Computed values

| Crystal | Symmetry | Functional | Remark | Result |
|---|---|---|---|---|
| CaPd2Ga3 intermetallic | P6/mmm, no. 191 | PET-OMAD-S (machine-learned potential) | - | c44 46.89 GPa; Poisson's ratio (Voigt–Reuss–Hill average) 0.288; longitudinal wave velocity of the polycrystalline aggregate 4.613 km s⁻¹; transverse sound velocity vt of the polycrystalline aggregate 2.515 km s⁻¹; Debye temperature from elastic constants 322.8 K |
| TiNb2Sn intermetallic | P4_2/mmc, no. 131 | MACE-MPA-0 (machine-learned potential) | doubtful: the cell is unstable against strain in DFT | c44 59.83 GPa; Poisson's ratio (Voigt–Reuss–Hill average) 0.293; longitudinal wave velocity of the polycrystalline aggregate 5.379 km s⁻¹; transverse sound velocity vt of the polycrystalline aggregate 2.911 km s⁻¹; Debye temperature from elastic constants 364.4 K |
| indium gallium arsenide InGa4As5 | R3m, no. 160 | PET-OMat-S (machine-learned potential) | - | c44 29.86 GPa; Poisson's ratio (Voigt–Reuss–Hill average) 0.250; Vickers hardness HV from an empirical formula 5.049 GPa; longitudinal wave velocity of the polycrystalline aggregate 4.435 km s⁻¹; transverse sound velocity vt of the polycrystalline aggregate 2.559 km s⁻¹; Debye temperature from elastic constants 289.3 K |
| ZrAuAl intermetallic | P6_3/mmc, no. 194 | PET-OMAD-S (machine-learned potential) | - | c44 59.80 GPa; Poisson's ratio (Voigt–Reuss–Hill average) 0.302; longitudinal wave velocity of the polycrystalline aggregate 4.478 km s⁻¹; transverse sound velocity vt of the polycrystalline aggregate 2.383 km s⁻¹; Debye temperature from elastic constants 303.2 K |
| Hf2AlC MAX phase | P63/mmc | SevenNet-0 (machine-learned potential) | - | c44 57.18 GPa; Poisson's ratio (Voigt–Reuss–Hill average) 0.317; longitudinal wave velocity of the polycrystalline aggregate 4.667 km s⁻¹; transverse sound velocity vt of the polycrystalline aggregate 2.416 km s⁻¹; Debye temperature from elastic constants 314.0 K |
| VNbMo4 | P-3m1 | PET-OMat-S (machine-learned potential) | - | c44 97.61 GPa; Poisson's ratio (Voigt–Reuss–Hill average) 0.341; longitudinal wave velocity of the polycrystalline aggregate 6.017 km s⁻¹; transverse sound velocity vt of the polycrystalline aggregate 2.957 km s⁻¹; Debye temperature from elastic constants 394.3 K |
| In5N2As2Sb | R3m, no. 160 | DFT (PBEsol) | - | c44 19.42 GPa; Poisson's ratio (Voigt–Reuss–Hill average) 0.327; longitudinal wave velocity of the polycrystalline aggregate 3.981 km s⁻¹; transverse sound velocity vt of the polycrystalline aggregate 2.019 km s⁻¹; Debye temperature from elastic constants 235.0 K |
| MgHg5Se4Te2 | P3m1, no. 156 | DFT (PBEsol) | - | c44 11.05 GPa; Poisson's ratio (Voigt–Reuss–Hill average) 0.370; longitudinal wave velocity of the polycrystalline aggregate 2.945 km s⁻¹; transverse sound velocity vt of the polycrystalline aggregate 1.337 km s⁻¹; Debye temperature from elastic constants 143.9 K |